Simulation summary

Within DFT-r2SCAN, an O atom (bonded to 2 In and 1 Zn at 1.95 to 2.07 Å) in low-density non-crystalline InGaZnO4 (mass density 5.24 g/cm³) (defect-free, quenched sample 1) (remark: such values missed their lab check; a learned potential made the glass) is found to have a ¹⁷O NMR quadrupolar coupling parameter C_Q of 5.07 MHz and an EFG asymmetry parameter η of 0.42.